formula  space group  system  functional  remark  result
sodium yttrium vanadium oxide (NaYV3O8)  P3m1  -  PBE+U  -  largest atomic spin magnetic moment 1.040 μ_B
aluminum cobalt fluoride (AlCoF6)  R-3  -  HSE06  -  largest atomic spin magnetic moment 3.356 μ_B
C4H12Br4FeP  F-43m  -1% biaxial strain in the (001) plane  PBEsol+SOC  -  largest atomic spin magnetic moment 3.652 μ_B; maximum on-site orbital magnetic moment (absolute value) 0.067 μ_B
lanthanum iron cobalt oxide (La2FeCoO6)  R-3  ε_[0001] = -0.75%, uniaxial  PBEsol  -  largest atomic spin magnetic moment 3.354 μ_B; elastic strain energy 0.459 meV/atom; uniaxial stress (tension positive) -1.749 GPa
BaMnSb2O8  C2/m  parallel magnetic moments  GAM  -  largest atomic spin magnetic moment 2.978 μ_B
Cd3MnS3Se  Amm2  (001) biaxial strain, ε = +2%  MS1  -  largest atomic spin magnetic moment 4.428 μ_B
intermetallic ErZr2Ga4  I4/mmm  -  PBEsol  -  largest atomic spin magnetic moment 2.540 μ_B
cobalt silicide (Co4Si)  I4/m  parallel magnetic moments  LDA  -  largest atomic spin magnetic moment 1.071 μ_B
thallium chromium fluoride (TlCrF6)  R-3  (0001) biaxial strain, ε = -0.75%  SOGGA11-X  -  largest atomic spin magnetic moment 2.862 μ_B
C8H20AsLiO4  C2/c  at a pressure of 6 GPa  rVV10  doubtful: the result may have an error that comes from the set-up or the analysis  largest atomic spin magnetic moment 0.841 μ_B
SrRuTeO6  P-31c  -  PBEsol  -  largest atomic spin magnetic moment 1.448 μ_B; energy relative to the P312 ordering -0.016 meV/atom
nickel manganese titanium oxide (NiMn2TiO6)  R3  -  r2SCAN-L  -  largest atomic spin magnetic moment 4.002 μ_B
LiSc2OsO6  P21/c  +1% biaxial strain in the (001) plane  PBEsol  -  largest atomic spin magnetic moment 1.955 μ_B; elastic strain energy 1.468 meV/atom; ⟨σ∥⟩ (tension positive) 2.354 GPa
potassium manganese iodide (K2MnI6)  Fm-3m  -  r2SCAN  -  largest atomic spin magnetic moment 3.741 μ_B
Rb2Co2O3F2  Cm  -  PBE+U  -  largest atomic spin magnetic moment 2.900 μ_B
C6H8Cl6Cu2N4  P-1  (001) biaxial strain, ε = -2.4%  r2SCAN+D3(BJ)  not the ground state  largest atomic spin magnetic moment 0.580 μ_B; elastic strain energy 2.087 meV/atom; ⟨σ∥⟩ (tension positive) -1.113 GPa